{"formula": "AsBaBrMg", "sg": "P4/nmm, tetragonal", "case": "biaxially strained by +2% in the (110) plane", "xc": "DFT-HSE06", "volume [Å³ per atom]": 30.3}
{"formula": "CMoNZr", "sg": "P-6, hexagonal", "xc": "BEEF-vdW", "volume [Å³ per atom]": 12.3}
{"formula": "Sc2GaN3", "sg": "P3m1", "xc": "DFT-HSE06", "volume [Å³ per atom]": 13.4}
{"formula": "AlIn5P4Sb2", "sg": "P3m1, trigonal", "case": "-0.75% axial strain in the [1-100] direction", "xc": "DFT-PBEsol", "volume [Å³ per atom]": 27.3}
{"formula": "Ag3Ba2LiY2", "sg": "I4mm, tetragonal", "case": "-1.5% axial strain in the [001] direction", "xc": "HISS", "volume [Å³ per atom]": 29.6}
{"formula": "N3YZr2", "sg": "I4/mmm, tetragonal", "xc": "DFT-HSE06", "volume [Å³ per atom]": 12.6}
{"formula": "CdTe6Zn5", "sg": "P31m, trigonal", "xc": "rMS-RPBEl", "volume [Å³ per atom]": 30.0}
{"formula": "CoInO4", "sg": "P21/c", "xc": "DFT-r2SCAN", "volume [Å³ per atom]": 10.6}